DFT results

BaSrMgReO6 [F-43m, cubic], -0.75% uniaxial strain along [001] / PET-OMat-S (machine-learned potential) / mean atomic volume 13 Å³ per atom
WTa3O8 [Cmmm, orthorhombic], +2% biaxial strain in the (001) plane / PET-OMat-S (machine-learned potential) / mean atomic volume 12 Å³ per atom